DFT results

At the DFT (r2SCAN) level, a Ga atom (bonded to 5 O; to 6 O without the defect; 2.52 Å from the defect) at interstitial H (charge +1; as a hydroxyl; nearest metals Ga at 2.5 Å, Ga at 2.5 Å, Ga at 2.7 Å, Ga at 2.7 Å and Ga at 2.8 Å) in amorphous mixed oxide of indium, gallium and zinc in the atomic proportions 1:4:1 (remark: not checked against measurements; a learned potential made the glass; without the cell's charged background, about 0.2 eV higher per unit of positive charge; with the core hole its sign may differ) shows an initial-state Ga 1s binding-energy shift (relative to its element's mean in the defect-free film) of 0.07 eV and an initial-state Ga 1s binding-energy shift (relative to the same atom without the defect) of 0.30 eV.
According to rev-vdW-DF2, an adatom of Bi on free-standing monolayer h-BN has a most stable charge with Fermi level in mid gap of 0.00 e.
At the ωB97M(2)//PBE0-D3(BJ) level, the gas-phase reaction Sn(iBu)Cl3 → SnCl3 + iBu shows a bond dissociation enthalpy at 298 K of 289.6 kJ/mol.
According to B3LYP-D4/C-PCM with no outer waters, the uncharged aqueous species [Zr(C2H5O7P2)(OH)(H2O)4] (dodecahedral, singlet, ligand bound by 3 phosphoryl O, protonated at alcohol O and phosphoryl O; ligand, in any protonation state: 1-hydroxyethane-1,1-diphosphonate) has a O-H bond length of the most positive H of 0.972 Å, a zero-point energy of 552.5 kJ/mol and a coordination number of Zr of 8.
At the LC-ωPBE level, a 2Ga+1Al-backed N dangling-bond trap near Si3N4 on polar-face Al0.25Ga0.75N (1.0 Å into the Al0.25Ga0.75N from interface 2, the N face, (000-1), of Al0.25Ga0.75N against Si3N4, total charge 0, reaction: N• + H2 → N-H + H) (remark: one path at one site in one model; the dangling bond's spin starts on another atom; the bonds that change differ from those named; the released atom ends up bonded, not free; an end point may not be fully relaxed; more than one step, with one saddle converged; not checked against measurements) shows an energy of the transition state relative to the neutral dangling bond alone and H2 in the gas of 0.80 eV.
According to B2GP-PLYP-D3(BJ)//ωB97X-D3(BJ), gaseous Fe(O2CH)2 (name: bis(formato)iron) (remark: not checked against measurements; spin-contaminated) has an adiabatic electron affinity (the anion is rearranged) of 1.04 eV and an anion vertical detachment energy (the anion is rearranged) of 2.05 eV.
At the hybrid DFT (HSE06) level, Hf0.5Zr0.5O2 in the monoclinic P21/c phase with cation-site fractions of 6.25% Gd and 6.25% Ga and a compensating O-site vacancy fraction of 3.12% (cell and ions relaxed to zero stress, single Hf14Zr14Gd2Ga2O62 SQS cell) (remark: not checked against measurements) shows a shortest edge of the pseudocubic cell of 5.156 Å, a middle edge of the pseudocubic cell of 5.182 Å and a longest edge of the pseudocubic cell of 5.320 Å.
At the rev-vdW-DF2 level, SiCl adsorbed on Mo(321) (slab cell with a surface area of 1.11 nm²) shows a mean formation energy per adsorbate (7.2 per nm², against SiH4(g), HCl(g) and H2(g)) of -2.54 eV, a mean formation energy per adsorbate (9.0 per nm², against SiH4(g), HCl(g) and H2(g)) of -2.29 eV and a mean formation energy per adsorbate (9.9 per nm², against SiH4(g), HCl(g) and H2(g)) of -2.15 eV.
At the RPBE//rev-vdW-DF2 level, the reaction Ni(dmap)* → Ni* + dmap* on Al/Ni-terminated NiAl(110) (dmap: 1-dimethylamino-2-propoxide) (remark: this method puts whole depositions too far uphill) shows a reaction energy (each species adsorbed separately) of 0.75 eV.
At the r²SCAN+rVV10 level, the band of the free O-H stretch of hydrogen-bonded OH2 bonded to Zr (3 modes per cell) on hydroxylated monoclinic ZrO2(-111), with 2.3 terminal OH, 2.3 bridging OH and 2.3 H2O per nm² (1.3 nm² cell) (remark: such values missed their lab check in r2SCAN+rVV10; rough for a hydrogen-bonded group) shows an anharmonic wavenumber (Morse estimate) of 3531 cm-1.
At the rev-vdW-DF2 level, Co/Si-terminated CoSi(100) with one Si atom 0.6 Å below the surface replaced by In (relaxed In position: off-site) (remark: this method missed its lab check on pure metals; the clean slab may be magnetic) shows a substitution energy (In taken from gaseous InH3 minus 3/2 H2, Si returned to solid Si) of -0.95 eV.
According to r²SCAN+rVV10, the etch step (*Si)2(*SiH)Si(OCH3) + H2O(g) → (*Si)2Si(OCH3)(OH) + *SiH2 (H2O breaking the Si-Si dimer bond) on H/Si(100)-(2×1) with H-Si-Si-H dimers (A_cell = 1.18 nm²) has a change in the cell's outward dipole (at the transition state, from the surface before the step) of 0.36 e Å, a Hirshfeld charge of the reacting O atom (at the transition state) of -0.14 e, a Hirshfeld charge of the reacting H atom (at the transition state) of 0.11 e and a change in the cell's outward dipole (with the products adsorbed, from the surface before the step) of 0.17 e Å.